* ZnCdS2 (P-4m2): LDA ΔH_mix relative to ZnS (F-43m) and CdS (F-43m) 16.21 meV atom⁻¹